According to DFT (r2SCAN), monoclinic ScGaAl2O6 (space group C2/c, #15) has a dE_g/dP of 37.2 meV/GPa, a calculated slope of Eg versus the natural logarithm of volume of -6.66 eV, a calculated derivative of the smallest direct gap with respect to ln V of -6.77 eV and an incompressibility K of 179 GPa.

When SiSe2 (phase not stated) is measured, the band gap is 2.4 eV. At the hybrid DFT (HSE06) level, SiSe2 (space group P21/c) shows a calculated band-gap energy of 3.25 eV.

At the DFT (r2SCAN) level, tetragonal Zr4CuGe (space group I422, #97) shows a NN Cu–Ge separation of 2.72 Å and a NN Zr–Cu separation of 2.83 Å.

According to r2SCAN+rVV10, tetragonal Y2S (space group P4/nmm, #129) has a d ln M/d ln V of -0.54 and an incompressibility K of 69.3 GPa.

According to DFT (r2SCAN), HoRh3B2 (space group P6/mmm) has an interband imaginary permittivity ε″ at 0.5 eV of 44, an interband imaginary permittivity ε″ at 0.75 eV of 39, an interband imaginary permittivity ε″ at 1 eV of 27, an interband imaginary permittivity ε″ at 1.25 eV of 26, an interband imaginary permittivity ε″ at 1.5 eV of 26 and an interband imaginary permittivity ε″ at 2 eV of 15.

According to DFT (r2SCAN), monoclinic BaSr2OsO6(O2) (space group P2/m, #10) has an occupation n_5p per Ba atom of 5.9, a centre of gravity of the occupied Ba 5p states with respect to the top of the valence band of -11.32 eV, an occupation n_5d per Os atom of 4.6, a centre of gravity of the occupied Os 5d states with respect to the top of the valence band of -6.45 eV, an occupation n_2p per O atom of 4.8 and a centre of gravity of the occupied O 2p states with respect to the top of the valence band of -3.03 eV.

At the r2SCAN+rVV10 level, orthorhombic La3BiAs (space group Pnma, #62) shows an occupation n_5d per La atom of 2.2, an occupied La 5d band center relative to the Fermi level of -1.98 eV, an occupation n_4f per La atom of 0.1, an occupied La 4f band center relative to the Fermi level of -1.83 eV, an occupation n_6s per Bi atom of 1.6 and an occupied Bi 6s band center relative to the Fermi level of -10.95 eV.

At the DFT (r2SCAN) level, tetragonal Zr4MnZn3 (space group P4/mmm, #123) shows a real part of the dielectric function at 633 nm of 3.8 and an absorptive part ε2 of the complex permittivity for 633 nm light of 22.